We ran optB88-vdW//rev-vdW-DF2 on CH3O adsorbed on the MeCp-precovered Ir(111) surface (1.9 MeCp/nm²) (1.61 nm² cell) (remark: the same calculation in rev-vdW-DF2 missed its lab check on clean surfaces) and found that its E_f [CH4(g)/H2O(g)/H2(g) reference] is 1.02 eV. When CH3O adsorbed on Rh(211) precovered with 1.7 (MeCp) per nm² (1.78 nm² cell) is calculated with RPBE//rev-vdW-DF2 (remark: the same calculation in rev-vdW-DF2 missed its lab check on clean surfaces; the layer has a lower arrangement that the search missed), the E_f [CH4(g)/H2O(g)/H2(g) reference] is 1.24 eV. When Zn on Al's site near the interface of amorphous Al2O3 on amorphous InGa3Zn2O8 (0.2 Å into the amorphous Al2O3 from interface 2, at a site bonded to 4 O, Fermi level at the VBM of amorphous InGa3Zn2O8, against hcp Zn and fcc Al) is calculated with HISS (remark: one site in one model; a hybrid's energy for a metal is a doubtful reference; not checked against measurements), the formation energy for a defect charge of +1 is 3.79 eV, the formation energy for a defect charge of 0 is 5.96 eV and the formation energy for a defect charge of -1 is 7.79 eV. We ran optB88-vdW//rev-vdW-DF2 on Al(CH3CH(CH2)CH3)F adsorbed on Al/Ru-terminated RuAl(110) (remark: the same calculation in rev-vdW-DF2 missed its lab check) and found that its energy of formation from Al(s), CH4(g), HF(g) and H2(g) is -0.76 eV. When interstitial Ag atom in the vicinity of the a-HfO2/a-InGaZn4O7 interface (3.7 Å into the amorphous InGaZn4O7 from interface 2, bonded to 4 O at charge +5, bonded to 3 O + 3 Zn at charge +1, Fermi level at the VBM of amorphous InGaZn4O7, against fcc Ag) is calculated with DFT-HSE06 (remark: one site in one model; includes a wider rearrangement of the stack; the defect moves or rebonds away from this site; not converged with the cell's size; its depth differs with its charge; a hybrid's energy for a metal is a doubtful reference; not checked against measurements), the formation energy for a defect charge of +5 is -5.06 eV. When an O vacancy in amorphous In-Ga-Sn oxide (In:Ga:Sn = 1:1:1) (mean over sites, Fermi level at the conduction band minimum, against ½O2) is calculated with DFT-r2SCAN (remark: a learned potential made the glass; not checked against measurements; some of its traps are shallow in r2SCAN, and may ionise in a larger cell), the energy of formation for charge state 0 is 3.27 eV. We ran RPBE//rev-vdW-DF2 on cyclo[CH2CH2CH2CH2CH] adsorbed on the mixed Al/Cu termination of θ-CuAl2(101) (remark: the same calculation in rev-vdW-DF2 missed its lab check) and found that its E_form using CH4 gas and H2 gas as references is 4.96 eV. We ran DFT-HSE06 on interstitial Si near the interface of HfO2/SiO2 on Si(001) (2.2 Å into the amorphous SiO2 from interface 2, the first interface of SiO2 with HfO2, bonded to 4 O at charge +2, bonded to 2 O at charge 0, Fermi level at the VBM of Si, against Si) (remark: one site in one model; includes a wider rearrangement of the stack; the defect moves or rebonds away from this site; not checked against measurements) and found that its formation energy for a defect charge of 0 is 2.23 eV. When Al(N(CH3)2) adsorbed on Al-terminated NiAl(100) is calculated with r²SCAN+rVV10//rev-vdW-DF2 (remark: the same calculation in rev-vdW-DF2 missed its lab check), the energy of formation from Al(s), CH4(g), NH3(g) and H2(g) is 0.48 eV. We ran r²SCAN+rVV10//rev-vdW-DF2 on CH3C(CH2)NC(CH2)NCH(CH2)CH2 on a NiSi(010) surface terminated by both Ni and Si atoms (indexed with b < a < c) (remark: the same calculation in rev-vdW-DF2 missed its lab check) and found that its E_f [CH4(g)/NH3(g)/H2(g) reference] is 6.59 eV. When a Ga vacancy near the interface of SiO2 on GaN(1-100) (6.3 Å into the GaN from interface 1, at a site bonded to 4 N, Fermi level at the VBM of GaN, against α-Ga) is calculated with DFT-HSE06 (remark: one site in one model; the defect moves or rebonds away from this site; a hybrid's energy for a metal is a doubtful reference; not checked against measurements), the formation energy for a defect charge of +4 is 5.21 eV, the formation energy for a defect charge of +3 is 5.20 eV and the formation energy for a defect charge of +2 is 6.11 eV. We ran RPBE//rev-vdW-DF2 on SiHCl2 adsorbed on Si-terminated TaSi2(10-12) precovered with 17.7 Ta per nm² (1.53 nm² cell) (remark: the same calculation in rev-vdW-DF2 missed its lab check on clean surfaces; an adsorbed state may be short-lived; the layer has a lower arrangement that the search missed) and found that its E_f [HCl(g)/SiH4(g)/H2(g) reference] is -3.10 eV.